DFT results

Calculations on cubic Fe (110) on top of hexagonal Cr₂AlC (0001) with r²SCAN+rVV10 yield a shortest distance across of 2.32 Å.
With r²SCAN+rVV10, we obtain for Pm-3n V3Si(110) on Pm-3m SrTiO3(110) a shortest distance across of 1.85 Å and an interface dipole of -0.0878 eV.
Calculations on Pm-3m TmAu(110) on P63mc CdS(11-20) with r²SCAN+rVV10 yield a shortest distance across of 2.69 Å and an interface dipole of -0.715 eV.
Calculations on cubic Cu (100) on top of orthorhombic CaZrO₃ (010) with r²SCAN+rVV10 yield a shortest distance across of 1.99 Å and an interface dipole of 1.06 eV.